First-principles data

formula, space group, system, functional, result
Ag2ScBO4, I-4, sheared by +1.2% between the [100] and [001] axes, CAM-B3LYP, calculated bandgap 5.55 eV
Ta5MoPt2, P-4m2, -, r2SCAN meta-GGA, polycrystalline longitudinal sound velocity 4.765 km/s; S-wave velocity of the polycrystalline material 2.497 km/s; Debye temperature from elastic constants 323.8 K
BF2, P21/c, -, r2SCAN+D3(BJ), wavenumber of the lowest-lying optical phonon at the Brillouin zone centre (negative if imaginary) 45.77 cm-1
MgZnSSe, P63mc, at 1 GPa, PET-OMat-S (machine-learned potential), volume per atom 23.0 A^3/atom